Computed values

r²SCAN predicts that a Ga atom (bonded to 4 O; 3.06 Å from the defect) at interstitial H (charge -1; as H on metal; nearest metals In at 1.9 Å, In at 2.1 Å, Ga at 3.1 Å, Ga at 3.1 Å and Zn at 3.4 Å) in underdense amorphous InGaZnO₄ of density 5.24 g/cm³ (remark: not checked against measurements; a learned potential made the glass; usually not the lowest form at this charge; without the cell's charged background, about 0.2 eV higher per unit of positive charge; with the core hole its sign may differ) has a Ga 1s XPS binding energy shift (initial-state approximation) referenced to the mean of all Ga sites in the defect-free film of 0.08 eV and a defect-induced initial-state shift in the Ga 1s binding energy of the same atom of 0.04 eV.